formula & space group & method & remark & energy difference ΔE with respect to the P3m1 phase [meV per atom] \\
\hline
AgGaS2 & R-3m & DFT-HSE06 & doubtful: it includes the strain energy of another functional's geometry & -6.97 \\
ZnHfN2 & I-42d, tetragonal & MS0 & - & 61.18 \\